RbLiO (space group P63/mmc) by MACE-MPA-0 (machine-learned potential) (remark: without LO-TO splitting) => highest Γ-point phonon frequency 458 cm⁻¹
Ge2Bi2Te5 (space group R3m) by PBEsol0 (remark: doubtful: the step to a band edge, which was taken from another method's bands, may not hold here) => calculated bandgap energy 0.81 eV
rutile-type CaBr2 (space group P42/mnm), +2% uniaxial strain along [110], other dimensions held by GGA-PBE => directionally averaged hole effective mass (harmonic mean) 1.832 mₑ, energy difference ΔE with respect to the unstrained lattice 1.886 meV atom⁻¹, axial stress under uniaxial loading (tensile positive) 0.945 GPa
BiGe2SbTe5 (space group Cm), biaxially strained by -2.25% in the (001) plane by PET-MAD-S 1.6 (machine-learned potential) => energy difference ΔE with respect to the unstrained lattice 9.642 meV atom⁻¹, mean in-plane stress σ_∥ (positive = tensile) -1.882 GPa
TiWAl2 (space group I4/mmm) by GGA-PBEsol => average volume per atom 15.3 Å3/atom
BaFeO6Sn2 (space group P4/mmm) by MACE-MPA-0 (machine-learned potential) => lowest q = 0 optical phonon frequency ν_opt (minus sign if imaginary) -206.9 cm⁻¹
CdSSeZn (space group P3m1), biaxially strained by +1% in the (0001) plane by PET-OMat-S (machine-learned potential) => energy difference ΔE with respect to the unstrained lattice 1.421 meV atom⁻¹, mean in-plane stress σ_∥ (positive = tensile) 0.904 GPa
MgCdSnGeO6 (space group R3) by DFT-LDA => directionally averaged hole effective mass (harmonic mean) 2.231 mₑ
MgSeSnTe (space group P-6m2) by DFT-LDA (remark: doubtful: it includes the strain energy of another functional's geometry) => formation energy per atom -0.35 eV per atom
InN5Sc4 (space group I4/m), biaxially strained by +2% in the (001) plane by GGA-PBEsol => energy difference ΔE with respect to the unstrained lattice 10.78 meV atom⁻¹, mean in-plane stress σ_∥ (positive = tensile) 7.276 GPa
PtW3 (space group Pm-3m) by DFT-LDA => average DOS within approximately ±0.2 eV of the Fermi level 0.727 states/eV per atom, Fermi velocity averaged over the Fermi surface 6.519 10⁵ m/s, Voigt–Reuss–Hill shear modulus 139.2 GPa, isotropic Young's modulus in the Voigt–Reuss–Hill (VRH) scheme 368.4 GPa, C11 448.5 GPa, C12 295.3 GPa
GeSi2Ti2Zr (space group Cmmm), uniaxial [100] strain of +1.5% by DFT-LDA => average DOS within approximately ±0.2 eV of the Fermi level 0.574 states/eV per atom
titanium dioxide (space group Fd-3m) by GLLB-SC (remark: doubtful) => directionally averaged hole effective mass (harmonic mean) 1.835 mₑ; vs measured: TiO2 (anatase, I41/amd): hole mass = 0.8 m_e
trigonal selenium (space group P3221) by GGA-PBEsol => bulk modulus B_0 29 GPa; vs measured: bulk modulus = 9.1 GPa (hexagonal, 298 K)
MoSi4W (space group C2/m) by GGA-PBEsol => a-axis lattice constant 8.444 Å, lattice parameter b 3.195 Å, c-axis length 6.390 Å, crystal density 8.160 g/cm³, average nearest-neighbor distance ⟨d_NN⟩ 2.590 Å, lattice angle β of the conventional cell 112.2 degrees
YScAlN3 (space group P3m1) by DFT-LDA => Voigt–Reuss–Hill shear modulus 130.7 GPa, isotropic Young's modulus in the Voigt–Reuss–Hill (VRH) scheme 326.1 GPa, C11 390.9 GPa, C12 138.6 GPa, C13 107.6 GPa